Computed values

1. zinc-blende InP in F-43m, +3.6% shear strain between [110] and [001]: PET-OMAD-S (machine-learned potential) energy relative to the unstrained cell 4.502 meV/atom, shear stress 1.552 GPa
2. Hg4SSeTe2 in I-42m, no. 121, under uniaxial strain of +2.4% in the [110] direction, other dimensions fixed: PBEsol0+SOC energy relative to the unstrained cell 4.631 meV/atom, uniaxial stress, positive in tension 1.986 GPa
3. PtAg3 in Pm-3m, no. 221, under uniaxial strain of +2% in the [001] direction, other dimensions fixed: MACE-MPA-0 (machine-learned potential) energy relative to the unstrained cell 2.966 meV/atom, uniaxial stress, positive in tension 2.705 GPa
4. HfTiRuPtSb2 in Cc, no. 9, +2.4% strain applied along the [010] axis: PBEsol energy relative to the unstrained cell 6.065 meV/atom, uniaxial stress, positive in tension 4.129 GPa
5. Cd2ZnTe3 in P3m1, +1% biaxial strain in the (0001) plane, other dimensions held: AM05 energy relative to the unstrained cell 1.833 meV/atom, mean in-plane stress, positive in tension 0.895 GPa
6. SrPtTeO6 in P312, no. 149, -3% (0001) biaxial strain: LDA energy relative to the unstrained cell 22.30 meV/atom, mean in-plane stress, positive in tension -8.712 GPa
7. Y2C3N6 in C2/m, no. 12, +2.4% (001) biaxial strain: PET-OMat-S (machine-learned potential) energy relative to the unstrained cell 6.772 meV/atom, mean in-plane stress, positive in tension 3.427 GPa
8. SrZn2O3 in Immm, -1.5% biaxial strain in the (001) plane: MACE-MPA-0 (machine-learned potential) energy relative to the unstrained cell 3.546 meV/atom, mean in-plane stress, positive in tension -2.988 GPa
9. 1T-TiS2 in P-3m1, -1% uniaxial strain along [11-20]: r2SCAN+rVV10 energy relative to the unstrained cell 1.035 meV/atom, uniaxial stress, positive in tension -1.468 GPa
10. SnSiGe2 in R3m, no. 160, +3% (0001) biaxial strain: SevenNet-l3i5 (machine-learned potential) energy relative to the unstrained cell 14.57 meV/atom, mean in-plane stress, positive in tension 2.953 GPa
11. Li2LaAlO4 in I-42m, no. 121, +1.6% (110) biaxial strain: PBEsol energy relative to the unstrained cell 2.868 meV/atom, mean in-plane stress, positive in tension 2.509 GPa
12. BeZnS2 in P-4m2, +3% uniaxial strain along [001]: LAK energy relative to the unstrained cell 4.279 meV/atom, uniaxial stress, positive in tension 2.959 GPa